Crystal & Symmetry & Theory & Result \\
\hline
orthorhombic ordered ScSe0.2S0.8 & Immm & r²SCAN & density of states within about 0.2 eV of the Fermi level 0.545 states/eV per atom; shear modulus (Hill average) 56.39 GPa; Young's modulus (Hill average) 142.9 GPa; Poisson's ratio (Hill average) 0.267; longitudinal speed of sound in a polycrystal 6.707 km/s; transverse speed of sound in a polycrystal 3.783 km/s \\
orthorhombic AsLu4Te3 & Cmmm & r2SCAN+D3(BJ) & theoretical band gap 0.0 eV \\